Computed values

- an O vacancy with 2 N in place of 2 O beside it near the interface of amorphous HfO2 on amorphous In3GaZn2O8, 0.5 Å into the amorphous In3GaZn2O8 from interface 1: HSE06 (remark: one site in one model; one charge is only metastable; the glass itself may hold the carrier; a nearby site is lower; a lower state of another sort isn't counted; the defect moves or rebonds away from this site; includes a wider rearrangement of the stack; this method missed its lab check) Fermi level above the amorphous In$_3$GaZn$_2$O$_8$ VBM at which charge states +3 and +2 have equal formation energy 2.60 eV
- missing O atom near the interface of amorphous Al$_2$O$_3$ with amorphous In$_3$GaZn$_2$O$_8$, 0.4 Å into the amorphous Al2O3 from interface 1, at a site bonded to 3 Al: HISS (remark: one site in one model; one charge is only metastable; not converged with the cell's size; a lower structure may be missing; the same calculation in HSE06 missed its lab check) Fermi level above the amorphous In$_3$GaZn$_2$O$_8$ VBM at which charge states +2 and +1 have equal formation energy 5.59 eV, Fermi level above the amorphous In$_3$GaZn$_2$O$_8$ VBM at which charge states +2 and 0 have equal formation energy 4.51 eV